DFT results

| formula | case | method | remark | QTAIM (Bader) charge of the reacting Zn atom at the transition state [e] | QTAIM (Bader) charge of the reacting O atom at the transition state [e] | QTAIM (Bader) charge of the reacting Si atom at the transition state [e] | QTAIM (Bader) charge of the reacting N atom at the transition state [e] |
|---|---|---|---|---|---|---|---|
| bare wurtzite ZnO(10-10) | reaction SiH(NMe2)3 → SiH(NMe2)2* + NMe2* (dissociative adsorption), 1.34 nm² cell | r²SCAN+rVV10 | crowded by its periodic images; the saddle may be that of another motion | 1.24 | -1.53 | 3.11 | -1.13 |